First-principles data

| Crystal | Case | Method | Remark | log10 uptake-rate ratio, Pt(111) over HfO$_2$, at 150 °C (lower bound) | log10 uptake-rate ratio, Pt(111) over HfO$_2$, at 250 °C (lower bound) | Maximum log10 ratio of uptake rates, Pt(111) over HfO$_2$, at 150 °C (upper bound) | Maximum log10 ratio of uptake rates, Pt(111) over HfO$_2$, at 250 °C (upper bound) |
|---|---|---|---|---|---|---|---|
| bare Pt(111) versus amorphous HfO2 with 6.7 OH per nm² | initial uptake of tetrakis(dimethylamido)hafnium after the inhibitor butanethiol (100 Pa; a full layer wherever it stays), precursor at 10 Pa | transition-state theory on r2SCAN+rVV10 (no better than guessing on published processes) | this method missed its lab check on sticking probabilities; first steps on ideal surfaces, not a film's selectivity; one patch of a glass that a learned potential made; the limits are for a further step that takes 1 s or no time; this approach missed its lab check on selectivity; uptake on HfO2 may be too low; uptake on Pt(111) is rough | -32.2 | -28.0 | -27.8 | -22.3 |